DFT results

We ran r2SCAN, of the electrons alone, at long wavelengths on demicheleite-(I) (BiSI) (Pnma) and found that its birefringence is 0.648 and its refractive index is 2.943.

We ran r2SCAN, of the electrons alone, at long wavelengths on TlPbOF (Pmc21) and found that its birefringence is 0.044 and its refractive index is 2.316.